Sr2ZnTaO6 [R-3], (10-14) surface
functional: r2SCAN+D3
surface energy: 1.04 J/m2

Cs₂NiTe₂ [Cmmm, No. 65], (131) slab, spin-unpolarized
functional: r2SCAN+rVV10
surface energy: 0.39 J/m2

As₁₀O₁₂S₁₂ [R3̄m, No. 166], (112̄6) slab
functional: r2SCAN+rVV10
surface energy: 0.15 J/m2

HfPt₄TiZn₂ [P4/mmm, No. 123], (112) slab
functional: r²SCAN
surface energy: 1.61 J/m2